Calculations on β-Ga₂O₃ with r2SCAN, averaged at 300 K yield an avg. mh* of 3.52 m_e.